Calculated properties

HSE06 predicts that monoclinic Li2Hg2IrO6 (space group C2/m) has a magnitude of the largest Ir magnetic moment within atomic spheres of 0.36 Bohr magnetons and a magnitude of the largest O magnetic moment within atomic spheres of 0.18 Bohr magnetons. HSE06 gives orthorhombic CuMgCoO4 (space group Imma) a magnitude of the largest Cu magnetic moment within atomic spheres of 1.10 Bohr magnetons and a magnitude of the largest O magnetic moment within atomic spheres of 0.28 Bohr magnetons. HSE06 predicts that triclinic Li3Cr2(PO4)2F2 (space group P-1) has a magnitude of the largest Cr magnetic moment within atomic spheres of 3.16 Bohr magnetons. HSE06 predicts that Ag2Zn2Cl7 (space group C2/m) has a magnitude of the largest Ag magnetic moment within atomic spheres of 0.20 Bohr magnetons and a magnitude of the largest Cl magnetic moment within atomic spheres of 0.12 Bohr magnetons. HSE06 gives LaCeSbO2 (space group I4mm) a magnitude of the largest Ce magnetic moment within atomic spheres of 0.84 Bohr magnetons. HSE06 gives triclinic C7H9CuNO7P2 (space group P-1) a magnitude of the largest Cu magnetic moment within atomic spheres of 0.76 Bohr magnetons. HSE06 predicts that orthorhombic Ca2CoO4 (space group Immm) has a magnitude of the largest Co magnetic moment within atomic spheres of 0.95 Bohr magnetons. HSE06 gives monoclinic C5H3CuN5O2 (space group C2/c) a magnitude of the largest Cu magnetic moment within atomic spheres of 0.74 Bohr magnetons.